DFT results

compound	symmetry	case	theory	remark	result
wurtzite AlN with 4.17% Be and 4.17% Si on the cation sublattice	-	zero stress, single Al$_{44}$Be$_{2}$Si$_{2}$N$_{48}$ SQS, homogeneous polarization switching via the nonpolar h-BN-like phase	r2SCAN meta-GGA	not checked against measurements	switching barrier 250.3 meV per formula unit; energy of the reversed state relative to the start, with the dopants left in place -0.6 meV per formula unit; spontaneous polarization (half the charge switched along c) 136.4 μC/cm²
reaction Hf(cyclo[CCHCHCHCH])CpCl2* → HfCpCl2* + cyclo[CCHCHCHCH]* on Si-terminated HfSi(210) (axes b < c < a)	-	-	harmonic transition-state theory on rev-vdW-DF2	this method missed its lab check on barriers; an adsorbate's ring lies on the surface, and has nearly left its metal; no saddle was found on the path	log10 of the forward rate constant in s⁻¹ (200 °C) 7.1; log10 of the forward rate constant in s⁻¹ (300 °C) 8.3; log10 of the forward rate constant in s⁻¹ (400 °C) 9.2
amorphous Ti$_{35}$Al$_{15}$N$_{50}$ with one added Pd atom	-	largest interstitial voids as initial sites, relaxed, arithmetic mean over sites	PBEsol on r2SCAN geometries	the same calculation in r2SCAN missed its lab check; a learned potential made the glass; other atoms move most in some hops; the glass settled further at some sites; single hops understate the barrier to diffusion	barrier of the easiest single hop 1.27 eV; solution energy at the easiest hop's saddle (against bulk Pd) 1.84 eV
Mo(cyclo[C(CH2)CHCHCHCHCH])(PhMe) adsorbed on Mo(110) precovered with 9.1 O per nm²	-	1.75 nm² surface supercell	rev-vdW-DF2	-	net Bader charge on the adsorbate -0.63 e; work function change on adsorption -1.30 eV; highest harmonic wavenumber of the adsorbate 3135 cm-1
2H-tungsten diselenide	P6$_{3}$/mmc	complex formed by selenium-site chlorine and a selenium vacancy, 2H polytype, at the measured lattice, charge +1, C3v symmetry, local vibrational mode: the only one	DFT (PBEsol)	may lie within the host's longitudinal optical band	harmonic wavenumber 328 cm-1
anatase TiO2	I41/amd	Mg on Ti's site next to Y on Ti's site, charge -1	r2SCAN meta-GGA	such values missed their lab check	initial-state O 1s binding-energy shift from the perfect crystal (one atom 0.9 Å from the defect's centre) 1.82 eV; initial-state O 1s binding-energy shift from the perfect crystal (one atom 2.3 Å from the defect's centre) 1.73 eV; initial-state O 1s binding-energy shift from the perfect crystal (mean over 2 atoms 2.6 Å from the defect's centre) -0.43 eV; initial-state O 1s binding-energy shift from the perfect crystal (one atom 2.7 Å from the defect's centre) -0.49 eV; initial-state O 1s binding-energy shift from the perfect crystal (mean over 2 atoms 2.9 Å from the defect's centre) -0.28 eV; initial-state O 1s binding-energy shift from the perfect crystal (one atom 3.0 Å from the defect's centre) -0.33 eV
Si dangling bond with one back bond each to Ge, O and Si near the SiO$_{2}$/Si$_{0.5}$Ge$_{0.5}$(001) interface (Si$_{0.5}$Ge$_{0.5}$ strained to Si)	-	0.7 Å into the Si0.5Ge0.5 from interface 2, total charge 0, reaction: Si-H → H in one of that atom's back bonds	HSE06 hybrid DFT	one path at one site in one model; this method missed its lab check	forward barrier 1.92 eV; reverse barrier 0.06 eV; reaction energy (final less initial state) 1.86 eV
amorphous indium-zinc oxide (1:2 In:Zn)	-	Zn atom (bonded to 4 O; 3.79 Å from the defect) at an O vacancy holding one H (charge +1; as H on metal; the missing O was bonded to 3 In and 2 Zn; nearest metals Zn at 1.9 Å, In at 2.1 Å, In at 2.5 Å, In at 2.7 Å and Zn at 2.7 Å)	r2SCAN meta-GGA	not checked against measurements; a learned potential made the glass; without the cell's charged background, about 0.2 eV higher per unit of positive charge; with the core hole its sign may differ	initial-state Zn 1s binding-energy shift (relative to its element's mean in the defect-free film) -0.26 eV; initial-state Zn 1s binding-energy shift (relative to the same atom without the defect) -0.07 eV